formula	symmetry	method	result
BaAu11Al	C2/m	r²SCAN	DOS at EF 0.26 per eV per atom
Ba3PbO4	C2/m	r²SCAN	elastic constant C11 95.3 GPa; elastic constant C12 48.9 GPa; elastic constant C13 35.8 GPa; elastic constant C22 111 GPa; elastic constant C23 43.6 GPa; elastic constant C33 77.2 GPa
Li7Cu2N3	R-3m	r²SCAN	modulus of rigidity 44.7 GPa; Young's modulus (Y) 111 GPa; ν 0.24; density ρ 2.82 g/cm3; K 66.9 GPa; A^U 1.7
Fe4Co5	I4/mmm	r²SCAN	reflectance trough wavelength 470 nm; reflectivity at the dip wavelength 49 %
YbTcRhSi2	I-4m2	r²SCAN	heat of formation -0.9 eV per atom
EuCu2Ge2	I4/mmm	r²SCAN	plasma frequency 4.39 eV; rms Fermi velocity ⟨v_F²⟩^(1/2) 5.21 ×10⁵ m/s; ρλ 13.7 ×10⁻¹⁶ Ω m²; min. plasma freq. 4.04 eV; ωp,max 5.02 eV; figure of merit ρλ along the optimal transport axis 11.0 ×10⁻¹⁶ Ω m²
Mg8Rh2Ir	C2/m	r²SCAN	reflectivity at 450 nm 50 %; reflectivity at 550 nm 51 %; reflectivity at 633 nm 57 %; reflectivity at 650 nm 58 %
Sc3Fe2Si4	C2/m	r²SCAN	Sc-3d N(EF) per eV per Sc atom 0.48; Fe-3d N(EF) per eV per Fe atom 0.71; Si-3p N(EF) per eV per Si atom 0.13
Nb4CAs2	Pbam	r²SCAN	elastic constant C44 89.3 GPa; elastic constant C55 142 GPa; elastic constant C66 115 GPa
ZrFe3Zn9	C2/m	r²SCAN	main component Vzz of the EFG tensor at Zr 7.13 ×10²¹ V/m²; electric field gradient asymmetry η at the zirconium nucleus 0.34; absolute value of the nuclear quadrupole coupling constant of zirconium 30.4 MHz; highest Zr NQR frequency 8.91 MHz
KMoO3(IO3)	P2_1/c	r²SCAN shifted to the HSE06 gap	absorption threshold for vertical transitions at α = 1 μm⁻¹ 4.44 eV; computed blueshift of the absorption onset from the bandgap 0.09 eV; absorption threshold for vertical transitions at α = 10 μm⁻¹ 4.67 eV; 589 nm absorption coefficient due to k-conserving transitions 0.00 per μm; maximum theoretical PV efficiency for a 0.5-micrometer-thick absorber (direct absorption only) 0.0 %
KMnBr2Cl	P4/mmm	r²SCAN+U+rVV10	effective mass of electrons 0.34 m0
Ti2Sn	P6_3/mmc	r²SCAN	bulk modulus B0 122 GPa
AgAm5S8	I-4	r²SCAN	absolute local spin moment on Am including SOC 5.71 μ_B; absolute local spin moment on S including SOC 0.16 μ_B; spin contribution to the total magnetic moment with SOC 29.23 μB per formula unit
Sr10Si10O	Immm	r²SCAN	nearest-neighbour spacing d(Si–Si) 2.37 Å; nearest-neighbour bond length d(Sr–O) 2.42 Å; nearest-neighbour bond length d(Sr–Si) 3.22 Å
NaZnMoF6	P-31c	r²SCAN+U shifted to the HSE06 gap	static refractive index n(0) 1.53; high-frequency dielectric constant ε∞ 2.33; RI at 589 nm 1.54; birefringence Δn at long wavelengths 0.041; birefringence at 589 nm 0.044; Abbe number Vd 60